Computed values

1. monoclinic Cd8Be3O11 (space group Cc): DD-RSH-CAM with spin-orbit coupling calculated minimum direct energy gap less the fundamental gap with the dielectric-dependent range-separated hybrid DD-RSH-CAM 0.00 eV
2. triclinic Cs2Li2CoO4 (space group P-1): r2SCAN+U modulus of rigidity 20 GPa, E 52 GPa
3. cubic TaFeRu2 (3 3 1) surface (space group Fm-3m): DFT-r2SCAN vacuum work function 4.39 eV
4. triclinic LaBi8Fe7(BO3)16 (space group P-1): r2SCAN+U mean atomic volume 11.1 Å3/atom